DFT results

PET-OMat-S (machine-learned potential) run on orthorhombic Hf1 N1 Zr1 (space group Cmmm), ε_[010] = -1%, uniaxial finished: E(ε) − E(0) = 1.181 meV atom⁻¹, tension-positive uniaxial stress = -2.401 GPa
GFN1-xTB (tight binding) run on rhombohedral ordered Zr0.2Ti0.8N (space group R-3m), ε_[0001] = +2%, uniaxial finished: E(ε) − E(0) = 3.921 meV atom⁻¹, tension-positive uniaxial stress = 6.115 GPa
PET-OMAD-S (machine-learned potential) run on Ba2ZrTiO6 (space group Fm-3m), -0.5% uniaxial strain along [110] finished: E(ε) − E(0) = 0.252 meV atom⁻¹, tension-positive uniaxial stress = -1.214 GPa
MACE-MPA-0 (machine-learned potential) run on rhombohedral sodium indate (NaInO2) (space group R-3m), ε_[11-20] = -2%, uniaxial finished: E(ε) − E(0) = 2.841 meV atom⁻¹, tension-positive uniaxial stress = -3.577 GPa
PBE+D3 run on trigonal ordered AlAs0.5P0.5 (space group P3m1), under biaxial strain of +3% in the (10-10) plane, other dimensions fixed finished: E(ε) − E(0) = 21.78 meV atom⁻¹, average of the two in-plane principal stresses (tension taken as positive) = 4.996 GPa
PET-OMat-S (machine-learned potential) run on cubic calcium fluoride, ε_[001] = +1%, uniaxial finished: E(ε) − E(0) = 0.607 meV atom⁻¹, tension-positive uniaxial stress = 1.380 GPa
DFT-LDA run on tetragonal magnesium fluoride, +0.5% (001) biaxial strain finished: E(ε) − E(0) = 0.330 meV atom⁻¹, average of the two in-plane principal stresses (tension taken as positive) = 0.982 GPa
MACE-MPA-0 (machine-learned potential) run on tetragonal ordered Mg0.5Cd0.25Zn0.25O (space group P4/mmm), +2% (110) biaxial strain finished: E(ε) − E(0) = 7.187 meV atom⁻¹, average of the two in-plane principal stresses (tension taken as positive) = 5.141 GPa
DFT (PBE) run on HfSiO4 (space group Cmmm), +1.2% biaxial strain in the (100) plane finished: E(ε) − E(0) = 4.180 meV atom⁻¹, average of the two in-plane principal stresses (tension taken as positive) = 5.620 GPa
PET-OMAD-S+D3(BJ) (machine-learned potential) run on monoclinic ordered Mg0.5Cd0.5Se0.25Te0.75 (space group Cm), ε_[001] = -1.6%, uniaxial finished: E(ε) − E(0) = 0.769 meV atom⁻¹, tension-positive uniaxial stress = -0.491 GPa
DFT (PBEsol) run on MoS2, sheet, -1% biaxial strain in its plane finished: E(ε) − E(0) = 3.039 meV atom⁻¹, avg. in-plane σ2D (tension > 0) = -1.488 N/m
PBE+D3(BJ) run on trigonal ordered Mg0.5Zn0.5O (space group P3m1), +2% (0001) biaxial strain finished: E(ε) − E(0) = 5.389 meV atom⁻¹, average of the two in-plane principal stresses (tension taken as positive) = 3.469 GPa
MACE-MPA-0 (machine-learned potential) run on orthorhombic Ir1 Mo1 O5 (space group Amm2), +1.5% (001) biaxial strain finished: E(ε) − E(0) = 7.453 meV atom⁻¹, average of the two in-plane principal stresses (tension taken as positive) = 5.660 GPa
PET-OMat-S (machine-learned potential) run on rhombohedral Ag2 Ce1 Mg4 Pt1 (space group R-3m), uniaxial strain ∥ [11-20]: -1.5%, transverse dimensions constant finished: E(ε) − E(0) = 2.459 meV atom⁻¹, tension-positive uniaxial stress = -2.320 GPa
DFT (PBE) run on C (space group Fd-3m), +3% biaxial strain in the (110) plane finished: E(ε) − E(0) = 35.35 meV atom⁻¹, average of the two in-plane principal stresses (tension taken as positive) = 32.13 GPa
PET-OMAD-S (machine-learned potential) run on CaF2-type platinum dialuminide, under biaxial strain of +2% in the (001) plane, other dimensions fixed finished: E(ε) − E(0) = 11.91 meV atom⁻¹, average of the two in-plane principal stresses (tension taken as positive) = 5.099 GPa
PET-MAD-S 1.6 (machine-learned potential) run on rhombohedral Au5 Bi1 (space group R32), ε_[1-100] = +0.8%, uniaxial (remark: doubtful: it relaxed to a cell whose proportions differ from the given one's by over 8%) finished: E(ε) − E(0) = 0.124 meV atom⁻¹, tension-positive uniaxial stress = 0.224 GPa
MACE-MPA-0 (machine-learned potential) run on Hf1 S1 Te1, sheet, biaxially strained in plane by -0.5% finished: E(ε) − E(0) = 0.410 meV atom⁻¹, avg. in-plane σ2D (tension > 0) = -0.313 N/m
PET-OMAD-S+D3(BJ) (machine-learned potential) run on cubic silica (SiO2) (space group Fd-3m), ε_[111] = -2.4%, uniaxial finished: E(ε) − E(0) = 6.065 meV atom⁻¹, tension-positive uniaxial stress = -4.742 GPa
DFT (PBEsol) run on tetragonal ordered InP0.5As0.5 (space group P-4m2), under +3% shear between [110] and [001] finished: E(ε) − E(0) = 2.790 meV atom⁻¹, shearing stress (τ) = 1.110 GPa
Stillinger-Weber (force field) run on tetragonal Cd3 S1 Te2 (space group I-4m2), -1% (100) biaxial strain finished: E(ε) − E(0) = 1.700 meV atom⁻¹, average of the two in-plane principal stresses (tension taken as positive) = -0.890 GPa
DFT (PBE) run on Ge1 Pb3 S1 Se2 Te1, sheet, uniaxial Δa/a0 = -0.75%, with a the shortest lattice vector finished: E(ε) − E(0) = 0.286 meV atom⁻¹, uniaxial stress as force per unit width (positive for tension) = -0.239 N/m
PBE+D3(BJ) run on orthorhombic ordered In0.5Ga0.5P0.5As0.5 (space group Pmm2), +0.5% (100) biaxial strain finished: E(ε) − E(0) = 0.530 meV atom⁻¹, average of the two in-plane principal stresses (tension taken as positive) = 0.686 GPa
CHGNet 0.3.0+D3(BJ) (machine-learned potential) run on hexagonal I1 K10 N3 (space group P-6m2), uniaxial strain ∥ [0001]: +3.6%, transverse dimensions constant finished: E(ε) − E(0) = 3.088 meV atom⁻¹, tension-positive uniaxial stress = 0.777 GPa
MACE-MPA-0 (machine-learned potential) run on Fe2BSb (space group P21), +2.25% biaxial strain in the (001) plane, other dimensions held finished: E(ε) − E(0) = 10.68 meV atom⁻¹, average of the two in-plane principal stresses (tension taken as positive) = 5.233 GPa
GFN1-xTB (tight binding) run on cubic ordered InAs0.75P0.25 (space group P-43m), +0.8% (001) biaxial strain finished: E(ε) − E(0) = 0.476 meV atom⁻¹, average of the two in-plane principal stresses (tension taken as positive) = 0.373 GPa
PET-MAD-S 1.6 (machine-learned potential) run on monoclinic F3 Nb2 O2 (space group C2/c), +1% (001) biaxial strain finished: E(ε) − E(0) = 1.065 meV atom⁻¹, average of the two in-plane principal stresses (tension taken as positive) = 1.360 GPa
PET-MAD-S 1.6 (machine-learned potential) run on tetragonal ordered Hf0.75Zr0.25O2 (space group I-42m), +3% (100) biaxial strain finished: E(ε) − E(0) = 22.95 meV atom⁻¹, average of the two in-plane principal stresses (tension taken as positive) = 9.629 GPa
CHGNet 0.3.0 (machine-learned potential) run on Ga3AlO6 (space group Cm), +1.2% uniaxial strain along [100] finished: E(ε) − E(0) = 0.576 meV atom⁻¹, tension-positive uniaxial stress = 1.416 GPa
PET-OMat-S (machine-learned potential) run on orthorhombic dicobalt germanide (Co2Ge) (space group Pnma), +2% (010) biaxial strain finished: E(ε) − E(0) = 7.661 meV atom⁻¹, average of the two in-plane principal stresses (tension taken as positive) = 5.008 GPa
GFN1-xTB (tight binding) run on tetragonal Co2 Ni1 Si6 (space group I4/mmm), under biaxial strain of +1.6% in the (110) plane, other dimensions fixed finished: E(ε) − E(0) = 6.113 meV atom⁻¹, average of the two in-plane principal stresses (tension taken as positive) = 4.062 GPa
DFT (PBE) run on CaCu2O2 (space group I41/amd), +1.6% uniaxial strain along [110], other dimensions held finished: E(ε) − E(0) = 0.168 meV atom⁻¹